r2SCAN+rVV10 predicts that the 193Ir Mössbauer spectrum of Cs2IrBr2F4 (space group I4/mmm) has a quadrupole splitting (Ir) of -6.57 mm/s, a field gradient Vzz (Ir) of -42.6 ×10²¹ V/m² and a field gradient's asymmetry (Ir) of 0.00.